DFT results

cubic Rh [Fm-3m], substitutional Ar on the Rh site at the 1/2⟨110⟩ 60° dislocation, slip vector 1/2⟨110⟩ on (111), line sense along ⟨110⟩, one defect per 8.0 Å of dislocation length by DFT-PBEsol -> shortest interatomic distance to Ar in the bulk crystal 2.72 Å, Löwdin partial charge of Ar in bulk material 0.33 e
Ir [Fm-3m], Ar on Ir's site at the 1/2⟨110⟩ edge dislocation, Burgers vector 1/2⟨110⟩, line along ⟨112⟩, glide plane (111), one defect per 9.4 Å of line by DFT-PBEsol -> shortest interatomic distance to Ar in the bulk crystal 2.77 Å, Löwdin partial charge of Ar in bulk material 0.31 e